Simulation summary

HSE run on Si DB (N_3 back-bonds) with added F, Si₃N₄ on polar Al₀.₂₅Ga₀.₇₅N, near-interface, a-Si₃N₄/Al₀.₂₅Ga₀.₇₅N(0001̄) N-face, interface 2, 1.0 Å into the a-Si₃N₄ (remark: one site in one model; a metastable level; the glass itself may hold the carrier; a lower structure may be missing; the carrier is trapped on other atoms nearby; this method missed its lab check) finished: thermodynamic charge transition level ε(+1/0) referenced to the Al₀.₂₅Ga₀.₇₅N valence band maximum = 0.80 eV